DFT results

[SevenNet-0 (machine-learned potential)] YLuO3 in R32: lowest optical phonon at the zone centre (negative if imaginary) = 119.3 cm⁻¹